DFT results

amorphous In-Zn-O with In:Zn = 1:2, Zn atom (neighbours O at 1.97, 1.98 and 1.99 Å; H at 1.63 Å; nearest metal Zn at 2.85 Å; 1.63 Å from the defect) at an O vacancy holding one H (charge -1; as H on metal; the missing O was bonded to 5 Zn; nearest metals Zn at 1.8 Å, Zn at 1.9 Å, Zn at 2.1 Å, Zn at 2.2 Å and Zn at 2.3 Å) by r2SCAN meta-GGA (remark: not checked against measurements; a learned potential made the glass; it may ionize in a larger cell; metals trap two of the electrons, and in HSE06 such forms are almost never as stable as charge +1; without the cell's charged background, about 0.2 eV higher per unit of positive charge; with the core hole its sign may differ) → Zn 1s XPS binding energy shift (initial-state approximation) referenced to the mean of all Zn sites in the defect-free film 0.55 eV, defect-induced initial-state shift in the Zn 1s binding energy of the same atom 0.21 eV